Computed values

DFT-r2SCAN predicts that Ba₂Al₃Si (space group Pmm2, no. 25) has a permittivity at 633 nm (ε1) of 6.4 and a permittivity at 633 nm (ε2) of 13.